Computed values

compound; case; method; remark; (+5/0) charge transition level above the a-InGaZnO4 VBM [eV]; (+5/-1) charge transition level above the a-InGaZnO4 VBM [eV]
N on O's site near the interface of amorphous SiO2 on amorphous InGaZnO4; 1.3 Å into the amorphous InGaZnO4 from interface 1; TASK; "one site in one model; includes a wider rearrangement of the stack; an unsure charge correction; the same calculation in HSE06 missed its lab check"; 1.14; 1.17